[HSE] zinc-blende CdTe (space group #216), +3% uniaxial strain along [001]: calculated smallest direct gap = 1.441 eV [expt.: unstrained CdTe (F-43m): band gap = 1.56 eV (0 K)]
[HSE] hexagonal N₂VY (space group #194), on the lattice of YNbN2 (remark: without LO-TO splitting): highest optical phonon frequency at Γ = 649 cm-1
[evGW0@r²SCAN] triclinic B₃KS₅ (space group #1), -2.4% uniaxial strain along [010]: calculated smallest direct gap = 4.594 eV
[HSE] monoclinic ordered Sc₀.₅Al₀.₅N (space group #10): calculated band gap Eg = 1.9 eV
[MACE-MPA-0 (machine-learned potential)] CaPd2Ge2 (space group I4/mmm): formation energy from the elements = -0.7 eV atom⁻¹
[HSE] RbLiO (space group F-43m): strong-absorption onset (α = 10 μm⁻¹) = 4.216 eV, 589 nm reflectivity = 7.859 %, index of refraction at 589 nm = 1.779, k (589 nm) = 0.000, index of refraction at 193 nm = 1.684, k (193 nm) = 1.315
[HSE] monoclinic GaP₄Sc₃ (space group #6) (remark: doubtful: it includes the strain energy of another functional's geometry): formation energy from the elements = -1.1 eV atom⁻¹
[rVV10] InSbTeSSe (space group Pm) (remark: doubtful): orientationally averaged effective hole mass (harmonic average) = 0.473 m_e
[PET-OMAD-S (machine-learned potential)] cubic CsRbTe (space group #216): bulk modulus B = 12 GPa
[GGA-PBEsol] rhombohedral ordered Ga₀.₈Al₀.₂Sb (space group #160): bulk modulus B = 52 GPa
[r²SCAN+SOC] tetragonal CuNb₂Sb₃ (space group #115), -1.5% uniaxial strain along [001]: mean density of states in a window of roughly ±0.2 eV centred on EF = 0.519 states/eV per atom, E(ε) − E(0) = 2.591 meV/atom, uniaxial normal stress (compression negative) = -2.936 GPa
[HSE] InGe (space group P4/mmm): calculated band gap Eg = 0.0 eV